Computed values

crystal  symmetry  method  total magnetic moment per atom [μB per atom]
MgZr  No. 221  r2SCAN  0.00
BaMgSbF  No. 129  r²SCAN+rVV10  0.00
NiAs-type TiSe  -  PBE  0.00
Ac2RuPtGe2  No. 44  r2SCAN  0.00
spinel MgSc2Te4  -  r²SCAN+rVV10  0.00
CaAl2Si2  No. 164  PBEsol  0.00
NaN3  No. 64  r²SCAN+rVV10  0.00
UO3  No. 221  r2SCAN  0.00